Computed values

We ran PBEsol on neutral v_Si (site 1 of 2) in ordered Ge₀.₂₅Si₀.₇₅O₂ (space group Cmmm) (24-atom cell) (remark: doubtful: the moment doesn't fit the electron count, so bands are partly filled on this k-mesh) and found that its cell spin magnetic moment is 3.65 μ_B and its max. atomic spin moment ms is 0.422 μ_B.
We ran PBEsol on neutral v_Zn in cubic SZn (32-atom cell) (remark: doubtful: the moment doesn't fit the electron count, so bands are partly filled on this k-mesh) and found that its cell spin magnetic moment is 0.734 μ_B and its max. atomic spin moment ms is 0.060 μ_B.
We ran PBEsol on Cu substituting for Ni in Sr2NiMoO6 (space group I4/m) (1 in 4) (remark: doubtful: the moment doesn't fit the electron count, so bands are partly filled on this k-mesh) and found that its cell spin magnetic moment is 6.856 μ_B and its max. atomic spin moment ms is 1.546 μ_B.
When neutral v_N in BaC₂N₂S₂ (space group C2/c) (28-atom cell) is calculated with r²SCAN, the cell spin magnetic moment is 1 μ_B and the max. atomic spin moment ms is 0.339 μ_B.
When a neutral Sb vacancy in AlSb (space group I-4m2) (under +1.6% of biaxial strain in the (001) plane, 54-atom cell) is calculated with WC (remark: doubtful), the cell spin magnetic moment is 0.500 μ_B and the max. atomic spin moment ms is 0.077 μ_B.
When neutral v_Ge in ordered Si₀.₅Ge₀.₅O₂ (space group Cmmm) (24-atom cell) is calculated with PBE (remark: doubtful: the moment doesn't fit the electron count, so bands are partly filled on this k-mesh), the cell spin magnetic moment is 3.559 μ_B and the max. atomic spin moment ms is 0.383 μ_B.
When Pb substituting for Ba in Ba2FeNbO6 (space group P4/mmm) (1 in 6) is calculated with HSE03 (remark: not the ground state), the cell spin magnetic moment is 14.99 μ_B and the max. atomic spin moment ms is 4.028 μ_B.
We ran PBE on neutral v_Zn in ordered Mg₀.₅Zn₀.₅O (space group P3m1) (36-atom cell) and found that its cell spin magnetic moment is 2 μ_B and its max. atomic spin moment ms is 0.265 μ_B.
We ran PBEsol on N substituting for O (next to 2 Sn and 1 Zn) in ZnSnO3 (space group C2/m) (8.33% N) and found that its cell spin magnetic moment is 1 μ_B and its max. atomic spin moment ms is 0.529 μ_B.
When neutral Asᵢ in ordered AlAs₀.₇₅P₀.₂₅ (space group P4̄3m) (64-atom cell) is calculated with PBEsol, the cell spin magnetic moment is 1 μ_B and the max. atomic spin moment ms is 0.268 μ_B.
When Zn_Bi in a sheet of BiSbSeTe₂ (1 in 4) is calculated with PBE (remark: doubtful: the moment doesn't fit the electron count, so bands are partly filled on this k-mesh), the cell spin magnetic moment is 0.777 μ_B and the max. atomic spin moment ms is 0.068 μ_B.
When Ga_Cd (next to 4 Te) in Cd₂Mg₂STe₃ (space group Pmm2) (1 in 8) is calculated with r²SCAN+D3(BJ) (remark: doubtful), the cell spin magnetic moment is 0.500 μ_B and the max. atomic spin moment ms is 0.132 μ_B.
We ran LAK on Bi_Si in willemite-II N₄Si₃ (1 in 12) and found that its cell spin magnetic moment is 1 μ_B and its max. atomic spin moment ms is 0.161 μ_B.
We ran PBEsol on Nb_Ti in a sheet of CdCl₆Ti (1 in 4) and found that its cell spin magnetic moment is 1 μ_B and its max. atomic spin moment ms is 0.390 μ_B.
When Br_Se (site 2 of 3) in HfSSe₃Sn (space group P3m1) (16.7% Br) is calculated with PBE+D3(BJ) (remark: doubtful), the cell spin magnetic moment is 0.465 μ_B and the max. atomic spin moment ms is 0.224 μ_B.
We ran PBE on Al_Ge (site 1 of 3) in ordered Ge₁.₅Si₁.₅N₄ (space group Cc) (1 in 6) (remark: doubtful) and found that its cell spin magnetic moment is 0.500 μ_B and its max. atomic spin moment ms is 0.073 μ_B.
We ran WC on neutral Hᵢ in layered CoLiO₂ (space group R3̄m) (28-atom cell) and found that its cell spin magnetic moment is 1 μ_B and its max. atomic spin moment ms is 0.260 μ_B.
When neutral v_Si (site 1 of 2) in ordered Sn₀.₂₅Si₀.₇₅O₂ (space group Immm) (36-atom cell) is calculated with r²SCAN, the cell spin magnetic moment is 3.998 μ_B and the max. atomic spin moment ms is 0.534 μ_B.
When neutral v_N (site 1 of 8) in ordered Ge₀.₅Si₂.₅N₄ (space group Pm) (28-atom cell) is calculated with PBE, the cell spin magnetic moment is 0.984 μ_B and the max. atomic spin moment ms is 0.213 μ_B.
When N_O (site 4 of 4) in KLaO₆Ti₂ (space group Pmm2) (1 in 24) is calculated with PBE, the cell spin magnetic moment is 1 μ_B and the max. atomic spin moment ms is 0.782 μ_B.
We ran PBE on a vanadium-for-germanium substitution in GeN₄Si₂ (space group P2₁/m) (1 in 4) (remark: doubtful) and found that its cell spin magnetic moment is 1 μ_B.
When neutral v_Ba (site 1 of 2) in Ba₂MoO₈RuSr₂ (space group Amm2) (28-atom cell) is calculated with r²SCAN, the cell spin magnetic moment is 2 μ_B and the max. atomic spin moment ms is 0.684 μ_B.
We ran PBEsol on a neutral Cd-on-Sn antisite in MgCdSnSiO6 (space group R3) (70-atom cell) and found that its cell spin magnetic moment is 2 μ_B and its max. atomic spin moment ms is 0.209 μ_B.
When neutral v_In (site 2 of 2) in ordered In₀.₅Ga₀.₅N (space group P3m1) (32-atom cell) is calculated with PBE (remark: doubtful: the moment doesn't fit the electron count, so bands are partly filled on this k-mesh), the cell spin magnetic moment is 2.734 μ_B and the max. atomic spin moment ms is 0.734 μ_B.
When neutral v_N (site 1 of 8) in Hf₂N₈Si₃Zr (space group P1) (28-atom cell) is calculated with PBEsol, the cell spin magnetic moment is 1 μ_B and the max. atomic spin moment ms is 0.051 μ_B.
We ran mBJ on Si_N in wurtzite GaN (space group P6₃mc) (1 in 18) and found that its cell spin magnetic moment is 1 μ_B and its max. atomic spin moment ms is 0.216 μ_B.
When Sb_Te (site 1 of 4) in ordered CdSe₀.₂Te₀.₈ (space group R3m) (25% Sb) is calculated with PBEsol (remark: doubtful), the cell spin magnetic moment is 0.130 μ_B and the max. atomic spin moment ms is 0.040 μ_B.
When neutral Te_Bi in a sheet of BiFSrTe₂ (20-atom cell) is calculated with HSE06 (remark: doubtful), the cell spin magnetic moment is 0.000 μ_B and the max. atomic spin moment ms is 0.000 μ_B.
We ran LDA on neutral v_Sn in Li₂N₂Sn (space group P3̄m1) (45-atom cell) (remark: doubtful: the moment doesn't fit the electron count, so bands are partly filled on this k-mesh) and found that its cell spin magnetic moment is 3.44 μ_B and its max. atomic spin moment ms is 0.332 μ_B.
We ran PBE on Ge_Ga (site 1 of 4) in Al₃As₆Ga₄P (space group R3m) (8.33% Ge) (remark: doubtful) and found that its cell spin magnetic moment is 0.250 μ_B and its max. atomic spin moment ms is 0.049 μ_B.
We ran PBEsol on Ti_Nb (site 1 of 2) in KLiNb₂O₆ (space group C2) (1 in 6) and found that its cell spin magnetic moment is 0.999 μ_B and its max. atomic spin moment ms is 0.397 μ_B.
When Si substituting for P in TiPBr (space group P3m1) (1 in 9) is calculated with r²SCAN+D3(BJ), the cell spin magnetic moment is 1 μ_B and the max. atomic spin moment ms is 0.169 μ_B.